gaseous ScCp2(NH2) by PBE0-D3(BJ) -> molecular dipole moment 0.20 D, energy of the highest occupied molecular orbital -6.50 eV, theoretical ε_LUMO − ε_HOMO 5.38 eV, ZPE correction to the electronic energy 508.9 kJ mol⁻¹, standard entropy S° at 298 K 444 J/(mol K), harmonic frequency of the strongest IR band 800 1/cm